Simulation summary

RPBE//rev-vdW-DF2 predicts that the reaction Si2H6* → SiH3SiH2* + H* on Si-terminated Mo3Si(110) precovered with 8.9 Si per nm² (1.35 nm² cell) has a reverse activation barrier from the separately adsorbed products of 1.46 eV and an energy of the transition state relative to the gas-phase reactant of 0.72 eV. HSE06+D3(BJ) predicts that sulfur on the oxygen site near the a-HfO2/1L-MoS2 interface (0.9 Å into the amorphous HfO2 from interface 2, at a site bonded to 3 Hf) (remark: one site in one model; a metastable level; includes a wider rearrangement of the stack; this method missed its lab check; includes rebonding) has a vertical level above valence band of monolayer MoS2 (charge +1 to 0) of 1.71 eV, a relaxation energy after the vertical transition (charge +1 to 0) of 0.76 eV and a mass-weighted displacement ΔQ between the charge states (+1/0) of 11.3 amu^½ Å. harmonic transition-state theory on optB88-vdW//rev-vdW-DF2 gives the splitting of surface-bound HCOOH into surface-bound HCOO and H on the molybdenum (321) surface already carrying 2.4 cyclopentadienyl ligands per square nanometer (1.67 nm² cell) (remark: the same calculation in rev-vdW-DF2 missed its lab check on clean surfaces' barriers; the layer has a lower arrangement that the search missed; any barrier to entering the layer is left out) a log10 of the reaction probability per collision from the gas (300 °C, if the layer doesn't block it) of 0.0. r2SCAN+rVV10 predicts that the band of the bend of OH bonded to Si (the higher in wavenumber of 2 such; one mode per cell) at the reacting site after the step O-HfBr3* + H2O → O-HfBr2(OH)* + HBr (earlier: HfBr4 binds at O-H and loses Br as HBr) on α-cristobalite SiO2(101) with 4.9 single silanols per nm² (1.6 nm² cell) (remark: not checked against measurements; the product may have lower forms) has an infrared intensity (per cell, field normal to the surface) of 7.2 km/mol. optB86b-vdW on r2SCAN geometries predicts that Ga_i diffusion in tetragonal MoSi2 (space group I4/mmm) (remark: not checked against measurements) has a migration barrier (within the (001) plane) of 0.44 eV and a migration barrier (in all three dimensions) of 2.66 eV. HSE06 on r2SCAN geometries gives an H atom (neighbours Ga at 1.63 Å (which has 4 O), Zn at 1.75 Å (3 O); nearest O at 2.62 and 2.68 Å) at an O vacancy holding one H (charge -1; as H on metal; the missing O was bonded to 2 Ga and 1 Zn; nearest metals Ga at 1.6 Å, Zn at 1.8 Å, Ga at 3.1 Å, Zn at 3.4 Å and Ga at 3.5 Å) in amorphous Ga-Zn oxide (Ga:Zn = 2:1) (remark: such values missed their lab check, which had only other elements; a learned potential made the glass; metals trap two of the electrons) a quadrupole coupling C_Q of ²H of 0.080 MHz and a field-gradient asymmetry η of 0.24. ωB97M-V/SMD//B3LYP-D4 predicts that the aqueous cleavage of the Ga-N bond of Ga(OH)2(H2O)-NHGa(OH)2(H2O) (a cluster model of GaN) by NH2OH (by its O) (3 further explicit waters, etchant at 1 mol/L, a path on which the metal first binds the new group) (remark: this method missed its lab check; includes the metal's uptake of water; the metal may hold too few waters; forms with a further bridge, which can be much lower, were left out) has a Gibbs energy of the first transition state relative to the separated reactants (Ga-O forms, 25 °C) of 18.1 kJ/mol. HSE06 on r2SCAN geometries predicts that an O atom (bonded to 3 Ga; 2.67 Å from the defect) at an O vacancy holding two H (charge 0; as two H on metals; the missing O was bonded to 2 Ga and 1 Zn; nearest metals Ga at 1.8 Å, Ga at 2.1 Å, Zn at 2.1 Å, Ga at 3.5 Å and Zn at 3.7 Å) in amorphous gallium-zinc oxide (1:1 Ga:Zn) (remark: such values missed their lab check; a learned potential made the glass) has a quadrupole coupling C_Q of ¹⁷O of 4.83 MHz. r2SCAN with semicore states predicts that an O atom (bonded to 3 In and 1 Zn at 1.98 to 2.22 Å) in amorphous indium-zinc oxide (2:1 In:Zn) (defect-free, quenched sample 8) (remark: such values missed their lab check; a learned potential made the glass) has a quadrupole coupling C_Q of ¹⁷O of -2.06 MHz. r²SCAN predicts that an extra Re atom in amorphous Ta50C25N25 (relaxed from the largest voids, mean over sites) (remark: a learned potential made the glass) has a Bader charge of Re (at the easiest hop's saddle) of -0.05 e, a Bader volume of Re (at the easiest hop's saddle) of 18.2 Å³, a magnetic moment of Re (at the easiest hop's saddle) of 0 μB and a distance from Re to its nearest atom (at the easiest hop's saddle) of 2.00 Å. HSE06 on r2SCAN geometries predicts that an In atom (bonded to 5 O; 3.00 Å from the defect) at an O vacancy (charge 0; the missing O was bonded to 1 In and 2 Ga; nearest metals Ga at 1.1 Å, Ga at 1.7 Å, In at 2.6 Å, In at 3.0 Å and Zn at 3.3 Å) in amorphous In-Ga-Zn oxide (In:Ga:Zn = 2:1:1) (remark: such values missed their lab check, which had only other elements; a learned potential made the glass) has a quadrupole coupling C_Q of ¹¹⁵In of -198 MHz. PBEsol on r2SCAN geometries gives an additional rhodium atom in the amorphous W2N matrix (relaxed from the largest voids, mean over sites) (remark: the same calculation in r2SCAN missed its lab check; a learned potential made the glass; the glass settled further at some sites; an estimate, as the glass settled further at some sites; single hops understate the barrier to diffusion) a solution energy at the easiest hop's saddle (against bulk Rh) of 1.60 eV. RPBE predicts that a Si dangling bond back-bonded to three Si atoms near the HfO2/Si(001) interface (0.6 Å into the Si from interface 1, the upper (001) face of Si against HfO2, total charge 0, reaction: Si• + NH3 → Si-NH2 + H) (remark: one path at one site in one model; the bonds that change differ from those named; the released atom ends up bonded, not free; not checked against measurements) has an energy of the transition state relative to the neutral dangling bond alone and NH3 in the gas of 2.32 eV. rev-vdW-DF2 predicts that Sc in place of one Si atom 1.9 Å below the Co/Si-terminated CoSi2(110) surface has a height of Sc above the clean surface's top atoms of -1.78 Å, a displacement of Sc from the lattice site of 0.09 Å, a distance from Sc to the nearest Co of 2.40 Å, a distance from Sc to the nearest Si of 2.71 Å, a Bader charge of Sc of 1.33 e and a largest displacement of a host atom of 0.19 Å. DD-PBE0 on HSE06 geometries predicts that La_Zr-Si_Zr in monoclinic ZrO2 (charge 0, spin 1/2, about C1 symmetry, nucleus: Si with 4 O at 1.63 to 1.69 Å, part of the defect, 3.07 Å from the atom with the most spin) (remark: a lower, rearranged state exists; the isotropic part lacks core polarization) has an isotropic ²⁹Si hyperfine coupling a of 9.50 MHz and an axial ²⁹Si hyperfine coupling b (A∥ = a + 2b) of -0.42 MHz. r²SCAN gives Os diffusion by exchange with a vacancy in cubic NiAl (space group Pm-3m) (starting from Os on Al's site and a vacancy of Al, whose lowest pair has Os moved to Ni's site) a Bader charge of Os (at the transition state) of -1.10 e, a magnetic moment of Os (at the transition state) of 0 μB, a relaxation volume (at the transition state) of 1.1 Å³, a shortest Os-Ni distance (at the transition state) of 2.48 Å and a shortest Os-Al distance (at the transition state) of 2.66 Å. ωB97X-D3(BJ) gives the product complex of the gas-phase protolysis YCp3 + HCl → YCp2Cl + CpH (singlet) a H-C distance (bond that the reaction forms) of 1.11 Å and a H-C Mayer bond order (bond that the reaction forms) of 0.90. DD-RSH-CAM gives interstitial Cu in GaAlSb2 (space group P-4m2) (an ordered alloy) a distance from the Cu atom to its nearest neighbour, Ga (charge +1) of 2.59 Å and a distance from the Cu atom to its nearest neighbour, Ga (charge 0) of 2.66 Å. HSE06-D3(BJ) on r2SCAN+rVV10 geometries predicts that a parallel bilayer of boron phosphide in Ab Bc stacking (sites lettered from the bottom, anions in capitals) (remark: not checked against measurements) has an electrostatic potential step (vacuum above minus below) of 151.1 mV. RPBE predicts that Ni substituting for Si at the (112)[1-10] symmetric tilt grain boundary in C11b WSi2 (one solute atom per 0.82 nm²) (remark: not checked against measurements) has a Rice-Wang change in the work of separation per solute atom (negative if embrittling) (solute at its most stable site on either fracture surface) of 0.68 eV. HSE06 (partly with r2SCAN force constants) + T-matrix and Boltzmann transport predicts that Sb_Zn in rhombohedral ZnInGaO4 (space group R3m) (ordered model, charge +2, 1 unpaired electron, no free-carrier scattering, 1e20 defects/cm³, 300 K, relaxation-time approximation) (remark: the same calculation in r2SCAN missed its lab check on dopants that give free carriers; the defect's scattering is probably a little low; leaves out scattering by the defect's spin or reorientation; the real, disordered material conducts heat much less well) has a phonon frequency (below which 50% of the heat is carried) of 2.2 THz and a phonon mean free path (below which 50% of the heat is carried) of 44 nm. r2SCAN molecular dynamics gives one impact of a neutral 5 eV H atom on Si0.5Ge0.5(100)-(2×1):Cl surface with one Cl bonded to each dimer atom (incident along the normal, on a line that passes 0.53 Å from Cl 2.0 Å above the top and 1.22 Å from Ge at the top, slab at 0 K, depths below the host's highest atom, negative above it) (remark: one trajectory, not a mean) a kinetic energy of the projectile (at 11.4 fs) of 4.71 eV, a kinetic energy of the projectile (at 13.5 fs) of 4.77 eV, a kinetic energy of the projectile (at 17.7 fs) of 4.62 eV, a kinetic energy of the projectile (at 19.8 fs) of 4.67 eV, a kinetic energy of the projectile (at 21.9 fs) of 4.79 eV and a kinetic energy of the projectile (at 26.1 fs) of 4.88 eV. PBEsol on HSE06 geometries gives Cd_Ga-O_P in 3C-GaP (charge -1, spin 1/2, about C3v symmetry, nucleus: Ga with 4 P at 2.36 to 2.37 Å, 3.99 Å from the atom with the most spin, mean of 3 alike) (remark: this charge is never the stable one; probably depends on the cell's size; rough, as it's sensitive to the k-mesh; the isotropic part lacks core polarization) an isotropic ⁶⁹Ga hyperfine coupling a of 26.2 MHz and an axial ⁶⁹Ga hyperfine coupling b (A∥ = a + 2b) of 1.26 MHz. r2SCAN+rVV10 predicts that the reaction Ga(OCH3)* + F* + Si(CH3)3(OCH3)(g) → Ga(OCH3)2* + SiF(CH3)3(g) at the added Ga atom (originally bonded to 6 F) on GaF3(01-12) slab with one more GaF3 unit (2.01 nm² cell) (remark: not checked against measurements; a state may be metastable) has a reaction energy of the ligand's uptake of -0.73 eV.